DFT results

Q: What does r2SCAN+rVV10 give for La8Ru3I2Cl2 (space group C2/m)?
A: The heat of formation is -1.0 eV/atom.

Task: estimate the r²SCAN result for KMnTe2 (space group I-4m2).
Answer: heat of formation -0.7 eV/atom